crystal  case  method  remark  result
an interstitial O2 molecule in amorphous In-Ga oxide (In:Ga = 1:5)  at a site beside a void where it rests at charge 0 as a triplet O2 molecule, with O bonded to no metal, and O bonded to no metal  HISS  a learned potential made the glass; not checked against measurements, and a related check on crystals missed; one site in one model; includes a lasting rearrangement of the glass  transition level below conduction band (0/-2) 1.16 eV; transition level below conduction band (0/-1) 1.41 eV; transition level below conduction band (-1/-2) 0.92 eV
CH<sub>2</sub>CHCHCO* + O* → CHCHCHCO* + OH* step on the (0001) surface of Ru  -  optB88-vdW//rev-vdW-DF2  not checked against measurements  reaction energy (each species adsorbed separately) 0.48 eV
single tungsten atom on the (111) face of gold  -  transition-state theory on RPBE with r2SCAN+rVV10's prefactor  the same calculation in r2SCAN+rVV10 missed its lab check on barriers; the adatom is metastable, as it's lower once it enters or rearranges the surface; only a scale, as the barrier is under 3 kT  rate per path of hopping in the easiest direction (25 °C) 3.8e+11 s⁻¹; rate per path of hopping in the easiest direction (100 °C) 5.3e+11 s⁻¹; rate per path of hopping in the easiest direction (250 °C) 7.5e+11 s⁻¹; rate per path of hopping in the easiest direction (400 °C) 9.1e+11 s⁻¹
wurtzite AlN with 16.7% Ga and 16.7% Lu on the cation sublattice  zero pressure, one Al<sub>32</sub>Ga<sub>8</sub>Lu<sub>8</sub>N<sub>48</sub> SQS, single-domain state  HSE06  not checked against measurements  elastic constant C11 324 GPa; elastic constant C12 139 GPa; elastic constant C13 119 GPa; elastic constant C33 292 GPa; elastic constant C44 98 GPa
Σ3 (111)[1-10] symmetric tilt grain boundary in CsCl-type NiAl with interstitial N  one impurity atom per 0.57 nm²  RPBE  not checked against measurements  Rice-Wang change in the work of separation per solute atom (negative if embrittling) (solute at its most stable site on either fracture surface) -0.70 eV
P segregated at the Σ5 (210)[001] symmetric tilt grain boundary in bcc Mo  energetically preferred interstitial position, 0.89 nm² of boundary area per solute atom  r²SCAN  this method missed its lab check  segregation energy from a substitutional site in bulk Mo (negative if bound) -1.31 eV
amorphous In-Ga-O with In:Ga = 2:1  O atom (bonded to 2 In and 1 Ga at 1.86 to 2.12 Å) (the higher in coupling of 2 such), no defects, quench #2  LAK on r2SCAN geometries  such values missed their lab check; a learned potential made the glass  quadrupole coupling C_Q of ¹⁷O 4.85 MHz
crystalline InAs (F-43m) containing 6.25 Mg_In impurities per hundred In sites (1.1×10²¹ cm⁻³)  periodic doping, neutral charge state, lattice vectors held at pristine r2SCAN+rVV10 values, SOC off  r²SCAN  the same calculation in HSE06 missed its lab check  rise of the absorption edge (undoped host with as many holes in rigid bands) 0.555 eV; optical effective mass (undoped host with as many holes in rigid bands) 0.499 m_e; unscreened plasma energy (undoped host with as many holes in rigid bands) 1.75 eV